DFT results

Crystal; Space group; Case; Functional; Remark; Result
ZrHfO4; Pc, No. 7; W_Hf–Va_Hf complex, polar orthorhombic phase, Hf and Zr in alternate (001) planes, charge -3, spin 1/2, about C1 symmetry, nucleus: O with 1 W at 2.07 Å, 2 Zr at 2.16 to 2.35 Å and 1 Hf at 2.29 Å, 2.07 Å from the atom with the most spin; r²SCAN on HSE06 geometries; -; "¹⁷O nuclear quadrupole coupling e²Qq/h -1.95 MHz; net unpaired spin inside the atomic Voronoi polyhedron 0.040 electrons"
polar Pca2₁ Hf0.5Zr0.5O2 with anion-site C at 3.12% and charge-compensating O vacancies at 3.12% of the O sites; -; relaxed lattice parameters and positions (zero stress), one Hf16Zr16C2O60 SQS, no configurational averaging; PBEsol; -; "tr(ε^S)/3 (static, relative) 25.7; static dielectric constant for E ∥ a (long axis), clamped cell 22.3; static dielectric tensor component ε_22 at constant strain 27.4; polar-axis (c) static dielectric constant, strain-clamped 27.5"
V; Im-3m, No. 229; migration of the B interstitial; r²SCAN+rVV10 on rescaled r²SCAN geometries; "the same calculation in r2SCAN missed its lab check on diffusivities; run without spin, though r2SCAN would give the crystal moments"; "migration barrier for 3D diffusion without ZPE correction 0.55 eV; 3D diffusion barrier with r2SCAN zero-point correction 0.52 eV"
hydroxylated monoclinic HfO2(-111) slab carrying 2.3 bridging and 2.3 terminal OH groups per square nanometer; -; band of the O-H stretch of hydrogen-bonded OH bonded to Hf and In (one mode per cell) at the reacting site after the step O-H* + InMe3 → O-InMe2* + CH4, slab model with a cell area of 1.3 nm²; r²SCAN+rVV10; "such values missed their lab check in r2SCAN+rVV10; noisy force constants; the product may have lower forms; rough for a hydrogen-bonded group"; Morse-corrected vibrational frequency 3537 cm-1
As2Se3; C2/m, No. 12; Pt_i defect; r²SCAN+rVV10 with HSE06 band edges; "a lower state may be missing; a further charge may be stable; this method missed its lab check"; lowest charge state that is stable -2 e
initially clean Cu(111) with 9.1 O atoms added per nm²; -; recoil ejection of CuO from the surface, collective kick of the CuO unit (shared ligands in) along the surface normal, outward, 6 Cu–Cu, 1 Cu–O and 2 O–Cu bonds to the surface, Cu at −0.75 Å relative to the highest atom, 0.66 nm² cell, 0 K, one 11.09 eV trajectory; r²SCAN molecular dynamics; may be off, as the trajectory didn't conserve energy well; "backward pull on the CuO unit 10.03 fs into the trajectory 3.70 eV/Å; backward pull on the CuO unit 21.1 fs into the trajectory 3.72 eV/Å; backward pull on the CuO unit 32.97 fs into the trajectory 3.41 eV/Å; backward pull on the CuO unit 48.4 fs into the trajectory 3.05 eV/Å; backward pull on the CuO unit 63.94 fs into the trajectory 2.45 eV/Å; backward pull on the CuO unit 81.58 fs into the trajectory 1.49 eV/Å"
initially bare WO3(001) (monoclinic phase), 5.5 O/nm² exchanged, 2 Cl in for every O out; -; reaction O(surface) + 2 HCl(g) → 2 Cl(surface) + H2O(g), in-plane supercell area: 1.08 nm2; RPBE//r²SCAN+rVV10; "not checked against measurements; a rebuilt layer, which a real surface needn't reach"; "average ΔE of reaction over the coverage range from zero to the present coverage 0.59 eV; mean energy of reaction for raising the coverage from 3.7 per nm² to this value 1.12 eV"
corundum (Al2O3); -; C_Al–Va_O complex, μ_tot(q = -2) = 1 μB, μ_tot(q = -3) = 0 μB, q = -2 in a metastable atomic configuration; DD-r²SCAN; "it has rearranged away from the named sites; the same atoms are lower as another defect; one charge is never the lowest (negative U); a lower electronic state was found"; "ΔQ in the one-dimensional configuration coordinate diagram (-2/-3) 7.42 amu^½ Å; maximum ionic displacement between the -2 and -3 charge states 1.05 angstrom"
InGaZnO4 with an amorphous structure; -; reaction Ga-O + NH3 → Ga-NH2 + H-O of one molecule with one Ga-O bond, FS, typical bond of 1.84 Å, Ga bonded to 4 O, leaving O to 2 Ga and 1 Zn at 115° and 122° to it; r²SCAN+rVV10; "a learned potential made the glass; other bonds change too; the attacked bond doesn't fully break"; "partial charge of the attacked gallium from Bader analysis 1.92 e; Bader charge q(O) of the leaving atom -1.32 e; Bader charge on the N atom of the molecule -1.40 e; q_Bader(transferred H) 0.64 e"
isolated graphene monolayer; -; one impact of a neutral 5 eV Cl atom, incident along the normal, aimed at a point 0.1 Å from the highest C atom, on a line that passes 0.10 Å from C at the top and 1.36 Å from C at the top, slab at 0 K; r²SCAN molecular dynamics; "not checked against measurements; an atom too slow to escape was removed all the same; one trajectory, not a mean"; final number of broken substrate bonds 0.00
reaction Al(CH3CH(CH2)CH3)2(Me-amd)* → Al(CH3CH(CH2)CH3)2* + Me-amd* on Al/Cu-terminated η2-CuAl(001) (axes b < c < a); -; Me-amd: N,N'-dimethylacetamidinate; rev-vdW-DF2; this method puts whole depositions too far uphill; reaction energy with each species adsorbed separately -0.28 eV
bare α-quartz SiO2(0001), closed by siloxane bridges; -; reaction NH3 → NH2* + H* (dissociative adsorption), 1.44 nm² cell; transition-state theory on rev-vdW-DF2//r²SCAN+rVV10; "r2SCAN+rVV10 missed its lab check on barriers; another bond may react more easily; may be largely strain; the saddle may be that of another motion; this method's largest rise lies between other states"; "log10 of the reaction rate per free site (s⁻¹) from the gas phase at 1 Torr and 100 °C -25.1; log10 of the reaction rate per free site (s⁻¹) from the gas phase at 1 Torr and 200 °C -19.4; log10 of the reaction rate per free site (s⁻¹) from the gas phase at 1 Torr and 300 °C -15.6; log10 of the reaction rate per free site (s⁻¹) from the gas phase at 1 Torr and 400 °C -12.9"
the reaction IrF6* → IrF5* + F* on Ir(211) precovered with 7.3 O per nm²; -; 1.09 nm² cell; rev-vdW-DF2; the layer rearranges into a higher form than its reference, and a lower one may exist; "iridium-fluorine distance in the activated complex (bond being broken) 2.71 angstrom; ν‡ (magnitude of the imaginary frequency, fixed slab) 70 cm-1; net adsorbate charge at the transition state from Bader analysis -1.19 e; zero-point energy contribution to the forward activation barrier -0.01 eV"
reaction ZrCl4(gas) + 4 SiH3N(CH3)2(gas) ⟶ ZrSi2(solid) + 4 CH3NCH2(gas) + 2 SiCl2(gas) + 8 H2(gas); -; -; rev-vdW-DF2; this method missed its lab check, putting depositions too far uphill; "ZPE-uncorrected reaction energy (electronic energies only) 8.61 eV; reaction free energy ΔG(T = 200 °C, p_i = 1 bar for each gas) 2.19 eV; reaction free energy ΔG(T = 300 °C, p_i = 1 bar for each gas) 1.07 eV; reaction free energy ΔG(T = 400 °C, p_i = 1 bar for each gas) -0.07 eV"
subsurface F interstitial at the Si-terminated (112) surface of tetragonal WSi2; -; 8 F adatoms per cell (9.7 nm⁻²), the most weakly bound one moved to its preferred site between 2.15 and 4.3 Å deep while the rest remain adsorbed; rev-vdW-DF2; metastable, as a structure with a displaced host atom lies lower; "largest atomic displacement in the host lattice caused by all the cell's fluorine atoms together 0.73 angstrom; F-induced host strain energy (supercell total for all F atoms) 4.34 eV"
amorphous mixed oxide of indium, gallium and zinc in the atomic proportions 2:3:1; -; "In atom (bonded to 5 O; 3.65 Å from the defect) at an O vacancy (charge +2; the missing O was bonded to 2 In and 2 Ga; nearest metals Ga at 2.1 Å, In at 2.3 Å, Ga at 2.4 Å, In at 2.7 Å and Ga at 3.3 Å)"; r²SCAN; "not checked against measurements; a learned potential made the glass; without the cell's charged background, about 0.2 eV higher per unit of positive charge; with the core hole its sign may differ"; "In 1s binding energy shift in the initial-state approximation, relative to the In mean in the pristine film -0.18 eV; defect-induced initial-state shift in the In 1s binding energy of the same atom 0.14 eV"